Computed values

## Ge7S2SeTe4 (Cm), neutral germanium-site vacancy (VGe) (site 6 of 7), 42-atom supercell, elemental reference states
LDA results
remark: doubtful: it includes the strain energy of another functional's geometry
E_form: 0.8 eV

## NaBa6Sc (P-6m2), neutral sodium-on-barium antisite defect (NaBa) (site 1 of 2), 24-atom supercell, elemental reference states
PBE results
E_form: 0.0 eV

## Cd2SeTe (P2), neutral selenium-site vacancy (VSe) (site 2 of 2), 24-atom supercell, elemental reference states
PBEsol results
remark: doubtful: it relaxed to a cell whose proportions differ from the given one's by over 8%
E_form: 2.8 eV

## rock-salt NaCl (Fm-3m), neutral sodium-site vacancy (VNa), 54-site supercell, μ_Cl at the Cl-rich limit
PBEsol+D3(BJ) results
E_form: 1.1 eV

## Mo2S3Se (P-3m1), neutral interstitial molybdenum (Mo_i), 36-atom supercell, elemental reference states
rev-vdW-DF2 results
remark: doubtful: it includes the strain energy of another functional's geometry
E_form: 3.7 eV

## WMoCuAl5 (Cmmm), neutral nitrogen in an interstitial position (N_i), +1.5% biaxial epitaxial strain on (110) (ordered-phase indexing), 32-atom simulation cell, elemental phases as reference
PBE results
E_form: 0.6 eV

## monoclinic HfO2 (P21/c), neutral Hf vacancy, 24-atom cell, Hf-rich
PBE results
remark: doubtful: it includes the strain energy of another functional's geometry
E_form: 16.2 eV

## GeSb2Te4 (R-3m), neutral interstitial tellurium (Te_i), 28-atom supercell, elemental reference states
r²SCAN results
remark: doubtful: it includes the strain energy of another functional's geometry
E_form: 2.5 eV

## InGaZnO4 (Imma), neutral indium-on-gallium antisite defect (InGa), 28-atom supercell, elemental reference states
SevenNet-0 (machine-learned potential) results
E_form: 0.9 eV

## GaAl2B3N6 (Cm), neutral aluminum-site vacancy (VAl) (4-fold site), 36-atom supercell, elemental reference states
SevenNet-0 (machine-learned potential) results
remark: doubtful: it includes the strain energy of another functional's geometry
E_form: 5.2 eV

## InAl5As6 (P-3m1), neutral fluorine in an interstitial position (F_i), 36-atom supercell, elemental reference states
LAK results
remark: doubtful: it includes the strain energy of another functional's geometry
E_form: -3.4 eV

## SrMn2P2 (P-3m1), neutral phosphorus-site vacancy (VP), 30-atom supercell, elemental reference states
PBEsol results
E_form: 4.2 eV

## WMoSe2Te2 (P-6m2), neutral tungsten-on-molybdenum antisite defect (WMo), 24-atom supercell, elemental reference states
PBE results
remark: doubtful: it includes the strain energy of another functional's geometry
E_form: 0.6 eV

## c-Si, neutral vacancy (VSi), 32-atom supercell, elemental reference states
SCC-DFTB (tight binding) results
remark: doubtful
E_form: 4.5 eV
experimental value: Si (Fd-3m): vacancy formation energy 4 eV (high-purity bulk, sealed in hydrogen atmosphere)

## Bi3Te2S (P-3m1), neutral interstitial sulfur (S_i), 36-atom supercell, elemental reference states
optB88-vdW results
remark: doubtful: it includes the strain energy of another functional's geometry
E_form: 1.4 eV

## PtNiGeSi (Pm), neutral germanium-site vacancy (VGe) (8-fold site), 32-atom supercell, elemental reference states
MACE-MPA-0 (machine-learned potential) results
E_form: 1.1 eV

## tetragonal Cu2CdGeSe4, neutral copper-on-germanium antisite defect (CuGe), 32-atom supercell, elemental reference states
PET-OMat-S (machine-learned potential) results
E_form: 1.0 eV

## PbSnSTe (R3m), neutral sulfur-site vacancy (VS), 28-atom supercell, elemental reference states
r²SCAN+rVV10 results
E_form: 2.4 eV

## SnC (P63mc), neutral C vacancy (site 2 of 2), 32-atom cell, C-rich
PBE results
E_form: 0.3 eV

## Au5Sn (R32), neutral gold-site vacancy (VAu) (next to 9 Au and 3 Sn), 24-site supercell, μ_Au at the Au-rich limit
PET-OMat-S (machine-learned potential) results
E_form: 0.2 eV

## Sc3InN4 (Pm-3m), neutral scandium-site vacancy (VSc), 32-atom supercell, elemental reference states
PET-OMat-S (machine-learned potential) results
E_form: 8.6 eV

## AuAg9InSn (P4mm), neutral gold-on-silver antisite defect (AuAg) (next to 8 Ag, 2 Au and 2 Sn), 24-atom supercell, elemental reference states
r²SCAN results
E_form: -0.1 eV

## Mg2Cd2ZnTe5 (Cm), neutral Te vacancy (next to 1 Cd, 2 Mg and 1 Zn), 30-atom cell, from the pure elements
WC results
remark: doubtful: it includes the strain energy of another functional's geometry
E_form: 3.0 eV

## antifluorite K2OsBr6, neutral osmium-site vacancy (VOs), 36-atom supercell, elemental reference states
PBE results
remark: doubtful: it includes the strain energy of another functional's geometry
E_form: 2.9 eV

## ZrSi5C6 (R3), neutral silicon-site vacancy (VSi) (site 3 of 3), 24-atom supercell, elemental reference states
PBE results
E_form: 7.4 eV

## MoPt2 (Immm), neutral platinum-on-molybdenum antisite defect (PtMo), 27-site supercell, μ_Pt at the Pt-rich limit
PBEsol results
E_form: -0.1 eV

## Pb2AlNbO6 (Pm), neutral H interstitial, 30-atom cell, from the pure elements
LAK results
remark: doubtful: it includes the strain energy of another functional's geometry
E_form: 1.5 eV

## WMo3Se8 (P-6m2), neutral selenium-site vacancy (VSe) (site 4 of 4), 48-atom supercell, elemental reference states
PBE+D3(BJ) results
E_form: 3.2 eV

## RbZn4As3 (P4/mmm), neutral zinc-site vacancy (VZn), 32-atom supercell, elemental reference states
PBEsol results
remark: doubtful
E_form: 0.9 eV

## SrPtSi (P213), neutral strontium-site vacancy (VSr), 24-atom supercell, elemental reference states
PBE results
E_form: 3.1 eV

## VNbSe4 (P-6m2), neutral selenium-site vacancy (v_Se) (next to 3 V), 24-atom supercell, elemental reference states
PET-OMat-S (machine-learned potential) results
remark: doubtful: it includes the strain energy of another functional's geometry
E_form: 1.7 eV

## rock-salt ScN, neutral nitrogen-site vacancy (VN), 32-site supercell, μ_Sc at the Sc-rich limit
MACE-MPA-0 (machine-learned potential) results
E_form: -0.6 eV